First-principles data

Q: What does r2SCAN give for the (010) surface plane of W<sub>5</sub>Mo intermetallic in #65 (film thickness 6.7 Å)?
A: The mean nearest-neighbour (NN) spacing is 2.687 Å, the vertical distance between the film's topmost and bottommost nuclei is 4.348 Å and the shortest interatomic distance d<sub>min</sub> is 2.682 Å.

Q: What does PBEsol give for the ThCr2Si2-type SrCo<sub>2</sub>P<sub>2</sub>(101) surface (film thickness 7.1 Å)?
A: The mean nearest-neighbour (NN) spacing is 2.329 Å, the vertical distance between the film's topmost and bottommost nuclei is 6.013 Å and the shortest interatomic distance d<sub>min</sub> is 2.107 Å.

Q: What does PBEsol give for the Hf<sub>3</sub>CN<sub>2</sub>(10-10) surface in #182 (film thickness 9.4 Å)?
A: The mean nearest-neighbour (NN) spacing is 2.175 Å, the vertical distance between the film's topmost and bottommost nuclei is 7.749 Å and the shortest interatomic distance d<sub>min</sub> is 2.061 Å.

Task: estimate the PBEsol result for the Mg3SSeTe (100) surface in Imm2 (d_slab = 10.7 Å).
Answer: mean nearest-neighbour (NN) spacing 2.515 Å, vertical distance between the film's topmost and bottommost nuclei 9.292 Å and shortest interatomic distance d<sub>min</sub> 2.389 Å

Q: What does PBEsol give for the (10-10) surface of MgScPtSi in P63mc (7.5 Å film)?
A: The mean nearest-neighbour (NN) spacing is 2.568 Å, the vertical distance between the film's topmost and bottommost nuclei is 6.333 Å and the shortest interatomic distance d<sub>min</sub> is 2.345 Å.

Task: estimate the PBE result for the wolframite-type manganese molybdate(001) surface (film thickness 9.9 Å) (remark: not the ground state).
Answer: mean nearest-neighbour (NN) spacing 1.840 Å, vertical distance between the film's topmost and bottommost nuclei 9.679 Å and shortest interatomic distance d<sub>min</sub> 1.778 Å

Q: What does PBEsol give for the (101) surface plane of lanthanum ruthenium phosphide (LaRu<sub>2</sub>P<sub>2</sub>) in #139 (film thickness 3.8 Å)?
A: The mean nearest-neighbour (NN) spacing is 2.413 Å, the vertical distance between the film's topmost and bottommost nuclei is 2.425 Å and the shortest interatomic distance d<sub>min</sub> is 2.257 Å.

Q: What does PBEsol give for the (100) surface plane of ZrGa<sub>3</sub> intermetallic in #139 (film thickness 5.8 Å)?
A: The mean nearest-neighbour (NN) spacing is 2.725 Å, the vertical distance between the film's topmost and bottommost nuclei is 3.908 Å and the shortest interatomic distance d<sub>min</sub> is 2.709 Å.

Q: What does PBEsol give for the (11-20) surface plane of NiPt intermetallic in #166 (film thickness 4.0 Å)?
A: The mean nearest-neighbour (NN) spacing is 2.482 Å, the vertical distance between the film's topmost and bottommost nuclei is 2.582 Å and the shortest interatomic distance d<sub>min</sub> is 2.324 Å.

Task: estimate the PBE result for the hafnium oxide(100) surface in #137 (film thickness 14.4 Å).
Answer: mean nearest-neighbour (NN) spacing 2.044 Å, vertical distance between the film's topmost and bottommost nuclei 13.16 Å and shortest interatomic distance d<sub>min</sub> 2.014 Å

Task: estimate the PBE+D3(BJ) result for a sheet of Sb2Te3 in R-3m (1 layer).
Answer: mean nearest-neighbour (NN) spacing 3.023 Å, height difference Δz between the highest and lowest atoms 7.407 Å and unit-cell parameter a 4.236 Å

Q: What does PBEsol give for the (010) surface of AlTaO4 in Pbcn (5.6 Å film)?
A: The mean nearest-neighbour (NN) spacing is 1.802 Å, the vertical distance between the film's topmost and bottommost nuclei is 4.395 Å and the shortest interatomic distance d<sub>min</sub> is 1.766 Å.